Computed values

crystal, symmetry, method, result
C5H8BF3N2, P21/m, HSE, calculated minimum direct energy gap 5.17 eV; calculated E_g^SOC 5.17 eV
orthorhombic Rb2AgMgCl5, Cmc2_1, r2SCAN+rVV10, valence-band separation E_v1 − E_v2 0.00 eV
monoclinic C7H9AuCl2N, C2/m, r2SCAN+rVV10, average Bader volume of N 11.1 Å3; average Bader volume of H 6.2 Å3; average Bader volume of Au 21.4 Å3; average Bader volume of C 9.9 Å3; average Bader volume of Cl 30.1 Å3
orthorhombic TaFeCo, Imma, r²SCAN, ρλ product along the least favorable axis 10.4 ×10⁻¹⁶ Ω m²; transport spin polarisation 37 %
trigonal Sr3Cu2TaO9, P-3m1, HSE, size of the largest magnetic moment inside any copper atomic sphere 0.88 μ_B
triclinic ScZr3Sn, P-1, r²SCAN, elastic constant C11 141 GPa; elastic constant C12 62.5 GPa; elastic constant C13 67.5 GPa; elastic constant C22 169 GPa; elastic constant C23 54.6 GPa; elastic constant C33 153 GPa
tetragonal MgIn12Sn3, P4/mmm, r²SCAN, 5p-projected electron count per Sn site in the occupied bands 2.3; DOS-weighted average of E − E_F over occupied Sn 5p states -3.08 eV
tetragonal Zr2PdBe2, P4/mbm, r²SCAN, R(450 nm) 48 %; R(550 nm) 56 %; R(633 nm) 59 %; R(650 nm) 59 %
monoclinic Ba2PdCu2, C2/m, r²SCAN, R(450 nm) 42 %; R(550 nm) 42 %; R(633 nm) 47 %; R(650 nm) 48 %
monoclinic CaIrGaAl, C2/m, r²SCAN, real part of the dielectric constant at a wavelength of 633 nm -7.9; ε_2 at 633 nm 12
Hg2InAlCl4, Cm, r2SCAN+rVV10 shifted to the HSE06 gap, n_a(589 nm) 2.26; index of refraction at 589 nm for light polarized perpendicular to the ab-plane 2.17; refractive index along the b axis at 589 nm 2.76
monoclinic GeAsSe, C2/m, r2SCAN with spin–orbit coupling, valence-band spin splitting 0.00 meV; coefficient α of the SOC-induced valence-band spin splitting 0.00 eV Å; conduction-band spin splitting 0.00 meV; k-linear conduction-band spin-splitting coefficient 0.00 eV Å
trigonal BaCaNiF6, P-31c, r2SCAN+U, G-modulus 20.2 GPa; modulus of elasticity in tension 54.6 GPa; Poisson's ratio (μ) 0.35; ρ_calc 3.84 g/cc; bulk modulus 59.5 GPa; universal anisotropy index A^U 1.5
tetragonal LaEu2SnN, P4/mmm, r2SCAN+rVV10, unscreened Drude plasma energy 0.91 eV; minimum unscreened plasma energy over polarizations 0.78 eV; lowest plasmon energy 11.36 eV; solar absorptance α_s (opaque) 58 %; visible light transmittance of a 10 nm film 36 %; width of the energy range where the principal components of Re ε differ in sign 0.00 eV
rhombohedral MoTeS, R3m, r2SCAN+rVV10, electron mass m* in the basal (ab) plane 0.71 m0; electron effective mass along c 0.64 m0
Ba4AgGaS6, P21/c, HSE, calculated E_g 2.88 eV
orthorhombic YPt5Sn2, Immm, r²SCAN, interband ε_2 at 3 eV 14; interband ε_2 at 5 eV 7.9
tetragonal Cs2NpBr5Cl, I4mm, r2SCAN+U, mean atomic volume 38.3 Å³ per atom
orthorhombic Mg2AlTaN4, Pmn2_1, r²SCAN, V_zz(Mg) -0.98 ×10²¹ V/m²; Mg quadrupolar asymmetry parameter η_Q 0.50; magnitude of e²qQ/h at the Mg site 4.70 MHz; highest Mg NQR frequency 1.35 MHz; V_zz(Al) -0.61 ×10²¹ V/m²; Al quadrupolar asymmetry parameter η_Q 0.68
HfZrN2, R-3m, r²SCAN, G-modulus 161 GPa; modulus of elasticity in tension 404 GPa; Poisson's ratio (μ) 0.25; ρ_calc 10.4 g/cc; bulk modulus 270 GPa; universal anisotropy index A^U 0.45
triclinic C26H34Br2N2, P-1, r2SCAN+rVV10, 4p-projected electron count per Br site in the occupied bands 5.0; normalized first moment of the occupied Br 4p projected density of states about the VBM -2.67 eV
tetragonal CmFeAsO, P4/nmm, r²SCAN, total magnetization 0.00 μB per formula unit
HoTiSi, P4/nmm, r²SCAN, DOS at the Fermi level 0.41 per eV per atom
WRu3Ga2, P4/mmm, r²SCAN, ρλ product along the least favorable axis 32.1 ×10⁻¹⁶ Ω m²